Calculations on Ti4C3N in Pm-3m with r2SCAN meta-GGA yield a formation energy per atom of -1.3 eV per atom.
With r2SCAN+rVV10, we obtain for orthorhombic titanium nitride fluoride in Imma a formation energy per atom of -2.4 eV per atom.
With r2SCAN+U+rVV10, we obtain for trigonal Br6HfMn in P-31c a formation energy per atom of -1.5 eV per atom.
Calculations on LuHfN2Cl in P3m1 with r2SCAN+rVV10 yield a formation energy per atom of -2.1 eV per atom.
Calculations on rhombohedral As2K2Ni3O10 in R-3m with r2SCAN+U yield a formation energy per atom of -1.5 eV per atom.
With r2SCAN+rVV10, we obtain for monoclinic N2Pm4Se3 in C2/m a formation energy per atom of -2.1 eV per atom.
Calculations on rhombohedral Ba2LaO6Os in R-3 with r2SCAN meta-GGA yield a formation energy per atom of -2.7 eV per atom.
Calculations on rhombohedral Ga8Li9Sr2 in R-3m with r2SCAN meta-GGA yield a formation energy per atom of -0.3 eV per atom.
With r2SCAN meta-GGA, we obtain for cubic Cd3Sc in Pm-3m a formation energy per atom of -0.2 eV per atom.
Calculations on tetragonal FeO6RhSr2 in P4/mmm with r2SCAN meta-GGA yield a formation energy per atom of -2.0 eV per atom.
Calculations on monoclinic AsHg3O4 in P2_1/c with r2SCAN+rVV10 yield a formation energy per atom of -0.9 eV per atom.
With r2SCAN meta-GGA, we obtain for TaW2B2C in Cmmm a formation energy per atom of -0.5 eV per atom.